DFT results

compound  space group  case  method  remark  ΔE_sub [eV]
TeO3 (tellurium(VI) oxide)  P6322, no. 182  Ta substituting for Te (Ta(Te)), on 1 of 12 sublattice sites  HSE  doubtful: it includes the strain energy of another functional's geometry  -5.2
Ti3Sn  Pm-3m, no. 221  Cu substituting for Sn (Cu(Sn)), on 1 of 8 sublattice sites  GGA-PBEsol  -  1.1
La8Ge3AsTe4  R-3m  Se substituting for Te (site 2 of 2), 1 in 8  r²SCAN  -  -0.6
GaAl3B2As6  P3m1  Ge substituting for As (site 3 of 6), 1 in 24  PET-OMat-S (machine-learned potential)  -  1.6
Al6N5P  P31m, no. 157  C substituting for P (C(P)), on 1 of 6 sublattice sites  r²SCAN  -  2.0
Rh3Co13  P-6m2, no. 187  Mn substituting for Rh (Mn(Rh)) (site 1 of 2), on 1 of 9 sublattice sites  r2SCAN+rVV10  doubtful: it includes the strain energy of another functional's geometry  -0.1
Cu3Au-type VPt3  -  Mg substituting for Pt (Mg(Pt)), on 1 of 24 sublattice sites  r²SCAN  -  -0.5
Cu3SbSe4  Pmn21, no. 31  P substituting for Se (P(Se)) (site 1 of 3), on 1 of 16 sublattice sites  DFT-LDA  doubtful: it includes the strain energy of another functional's geometry  0.5